Computed values

formula, system, method, remark, result
gaseous WCp(CO)2(NO), name: dicarbonyl(cyclopentadienyl)(nitrosyl)tungsten, B2GP-PLYP-D3(BJ)//ωB97X-D3(BJ), not checked against measurements, EA_vert -0.12 eV
gaseous PtF5, name: platinum pentafluoride, ωB97M-V//ωB97X-D3(BJ), not checked against measurements, EA_vert 5.62 eV; EA_ad 5.90 eV; VDE of the anion 6.23 eV
gaseous MnBr2, name: manganese dibromide, B2GP-PLYP-D3(BJ)//ωB97X-D3(BJ), not checked against measurements; spin-contaminated, EA_vert 1.33 eV; EA_ad 1.36 eV; VDE of the anion 1.37 eV
gaseous LaCl2I, name: dichloroiodolanthanum, r2SCAN-D4//ωB97X-D3(BJ), "not checked against measurements; probably a little low, as the bonds to iodine come out too short", EA_vert 1.53 eV; VDE of the anion 1.74 eV
gaseous Mn(MeCp), name: (methylcyclopentadienyl)manganese, PBE0-D3(BJ)//ωB97X-D3(BJ), not checked against measurements, EA_vert 0.31 eV; EA_ad 0.52 eV; VDE of the anion 1.02 eV
gaseous MoBr, name: molybdenum monobromide, r2SCAN-D4//ωB97X-D3(BJ), not checked against measurements, EA_vert 1.13 eV; EA_ad 1.31 eV; VDE of the anion 1.48 eV
gaseous TiCl(NH2), name: amidochlorotitanium, B2GP-PLYP-D3(BJ)//ωB97X-D3(BJ), not checked against measurements; spin-contaminated, EA_vert 0.58 eV; EA_ad 0.67 eV; VDE of the anion 0.70 eV
gaseous AuBr, name: gold monobromide, ωB97M-V//ωB97X-D3(BJ), not checked against measurements, EA_vert 1.89 eV; EA_ad 2.02 eV; VDE of the anion 2.20 eV
gaseous SnI2, name: tin diiodide, B2GP-PLYP-D3(BJ)//ωB97X-D3(BJ), "not checked against measurements; probably a little low, as the bonds to iodine come out too short", EA_vert 1.56 eV; VDE of the anion 1.84 eV
gaseous RuO3F, name: fluorotrioxoruthenium, PBE0-D3(BJ)//ωB97X-D3(BJ), not checked against measurements, EA_vert 3.06 eV; EA_ad 3.54 eV
gaseous BClBr2, name: dibromochloroborane, PBE0-D3(BJ)//ωB97X-D3(BJ), not checked against measurements, EA_vert 0.27 eV; EA_ad 0.85 eV; VDE of the anion 1.95 eV
gaseous CuCp(py), name: (cyclopentadienyl)(pyridine)copper, ωB97M-V//ωB97X-D3(BJ), not checked against measurements, EA_vert 0.13 eV; EA_ad 0.51 eV; VDE of the anion 0.75 eV
gaseous GaMeI2, name: diiodo(methyl)gallium, PBE0-D3(BJ)//ωB97X-D3(BJ), "not checked against measurements; probably a little low, as the bonds to iodine come out too short", EA_vert 0.15 eV; VDE of the anion 2.40 eV
gaseous ReI3, name: rhenium triiodide, r2SCAN-D4//ωB97X-D3(BJ), "not checked against measurements; probably a little low, as the bonds to iodine come out too short", EA_vert 2.23 eV; VDE of the anion 2.90 eV
gaseous InF2I, name: difluoroiodoindium, B2GP-PLYP-D3(BJ)//ωB97X-D3(BJ), "not checked against measurements; probably a little low, as the bonds to iodine come out too short", EA_vert 1.29 eV; VDE of the anion 3.31 eV
gaseous Ni(MeCp), name: (methylcyclopentadienyl)nickel, r2SCAN-D4//ωB97X-D3(BJ), not checked against measurements, EA_vert 0.90 eV
gaseous HfCp, name: (cyclopentadienyl)hafnium, ωB97M-V//ωB97X-D3(BJ), not checked against measurements, EA_vert 0.13 eV
gaseous GaClI, name: chloroiodogallium, ωB97M-V//ωB97X-D3(BJ), "not checked against measurements; probably a little low, as the bonds to iodine come out too short", EA_vert 2.45 eV; VDE of the anion 3.56 eV
gaseous Ir(CNMe), name: (methyl isocyanide)iridium, B2GP-PLYP-D3(BJ)//ωB97X-D3(BJ), "not checked against measurements; includes a large, rough spin-orbit shift", EA_vert 0.51 eV; EA_ad 1.16 eV; VDE of the anion 1.37 eV
gaseous GaI2, name: gallium diiodide, B2GP-PLYP-D3(BJ)//ωB97X-D3(BJ), "not checked against measurements; probably a little low, as the bonds to iodine come out too short", EA_vert 2.36 eV; VDE of the anion 3.40 eV
gaseous H2CS, name: thioformaldehyde, B2GP-PLYP-D3(BJ)//ωB97X-D3(BJ), not checked against measurements, EA_vert 0.24 eV; EA_ad 0.50 eV; VDE of the anion 0.60 eV
gaseous Ru(allyl), name: (allyl)ruthenium, PBE0-D3(BJ)//ωB97X-D3(BJ), not checked against measurements; lacks the spin-orbit correction, EA_vert 0.37 eV
gaseous RuO2I, name: iododioxoruthenium, B2GP-PLYP-D3(BJ)//ωB97X-D3(BJ), "not checked against measurements; probably a little low, as the bonds to iodine come out too short", EA_vert 2.91 eV; VDE of the anion 3.14 eV
gaseous TiClBr3, name: tribromochlorotitanium, CCSD(T)//ωB97X-D3(BJ), not checked against measurements; a large triples correction, EA_vert 2.30 eV; EA_ad 2.79 eV; VDE of the anion 3.11 eV
gaseous GeI2, name: diiodogermylene, r2SCAN-D4//ωB97X-D3(BJ), "not checked against measurements; probably a little low, as the bonds to iodine come out too short", EA_vert 1.66 eV; VDE of the anion 1.97 eV
gaseous Ti(MeCp)I3, name: triiodo(methylcyclopentadienyl)titanium, PBE0-D3(BJ)//ωB97X-D3(BJ), "not checked against measurements; probably a little low, as the bonds to iodine come out too short", EA_vert 2.10 eV; VDE of the anion 2.64 eV
gaseous TaO2I, name: iododioxotantalum, r2SCAN-D4//ωB97X-D3(BJ), "not checked against measurements; probably a little low, as the bonds to iodine come out too short", EA_vert 2.62 eV; VDE of the anion 2.99 eV
gaseous NiF(acac), name: (acetylacetonato)fluoronickel, r2SCAN-D4//ωB97X-D3(BJ), not checked against measurements; the double hybrid and the other functionals disagree, EA_vert 1.23 eV
gaseous Cl2, name: chlorine, r2SCAN-D4//ωB97X-D3(BJ), not checked against measurements, EA_vert 0.90 eV; VDE of the anion 4.22 eV
gaseous Nb(OMe)2, name: dimethoxoniobium, B2GP-PLYP-D3(BJ)//ωB97X-D3(BJ), not checked against measurements; spin-contaminated, EA_vert 0.35 eV; EA_ad 0.40 eV; VDE of the anion 0.40 eV
gaseous MoCl5(NHMe), name: pentachloro(methylamido)molybdenum, ωB97M-V//ωB97X-D3(BJ), not checked against measurements; far from the other functionals, EA_vert 4.28 eV; EA_ad 4.59 eV; VDE of the anion 4.76 eV
gaseous ZrI, name: zirconium monoiodide, PBE0-D3(BJ)//ωB97X-D3(BJ), "not checked against measurements; a ground state's spin is unsure; probably a little low, as the bonds to iodine come out too short", EA_vert 0.96 eV